Calculated properties

r2SCAN gives CdZn3O4 [Cm] (at 4 GPa) an electron effective mass of 0.14 m_e.
LDA gives Al1 Ga1 O3 [#161] an electron effective mass of 0.35 m_e.
PBE predicts that pyrite-type CdSe₂ (ε_biax = +2% in the (001) plane, all other strains zero) has an electron effective mass of 0.44 m_e.
PBEsol predicts that Al1 In2 O6 Y1 [#156] (at 9 gigapascals) has an electron effective mass of 0.28 m_e.
r2SCAN predicts that zinc pyroarsenate (Zn₂As₂O₇) [#12] (+2% (010) biaxial strain) has an electron effective mass of 0.30 m_e.
r2SCAN+rVV10 predicts that YGaInN3 [P3m1] (on the lattice of YScInN3) has an electron effective mass of 0.14 m_e.
PBE predicts that Cd1 Mg1 O6 Zn4 [#10] (-1.6% (001) biaxial strain) has an electron effective mass of 0.19 m_e.
r2SCAN gives Ti2Si3C5 [P3m1] an electron effective mass of 0.69 m_e.